Computed values

RPBE predicts that Ta-decorated Σ3 (112)[11̄0] coherent twin boundary of bcc Mo (boundary loaded with 1.37 solute atoms per nm²) (remark: the same calculation in r2SCAN missed its lab check; the solute's site lies off the boundary plane) has an impurity segregation energy at its preferred segregation site, relative to its preferred site in bulk molybdenum (negative if bound) of 0.03 eV.